{"formula": "SnGeHf2O6", "case": "atomically thin sheet", "xc": "SCAN", "hole mass (harmonic mean over directions) [m_e]": 1.475}
{"formula": "Sn2AuPt", "sg": "P-3m1, trigonal", "xc": "DFT (PBEsol)", "calculated band gap [eV]": 0.00}
{"formula": "Cd4SeTe3", "sg": "Pmm2", "case": "-4.5% biaxial strain in the (100) plane, other dimensions held", "xc": "Stillinger-Weber (force field)", "energy relative to the unstrained cell [meV/atom]": 45.48, "mean in-plane stress, positive in tension [GPa]": -5.444}
{"formula": "ordered Sn0.5Si0.5", "sg": "Pmma, orthorhombic", "xc": "GFN1-xTB (tight binding)", "bulk modulus [GPa]": 70}
{"formula": "Ir3Ru4", "sg": "P3m1, trigonal", "case": "+0.75% strain applied along the [11-20] axis", "xc": "DFT (LDA)", "calculated band gap [eV]": 0.00}
{"formula": "TaHfC2", "sg": "P2/m, monoclinic", "case": "ordered, space group P2/m", "xc": "DFT (PBE)", "density of states within about 0.4 eV of the Fermi level [states/eV per atom]": 0.257, "energy relative to the Pm order [meV/atom]": -2.751}
{"formula": "InRbTe2", "sg": "I4/mcm, tetragonal", "xc": "DFT (PBE)", "electron effective mass [m_e]": 0.32}
{"formula": "AlBNAs", "sg": "P3m1, trigonal", "xc": "r2SCAN+rVV10", "remark": "doubtful: two programs disagree under rev-vdW-DF2", "lattice constant c [Å]": 9.346}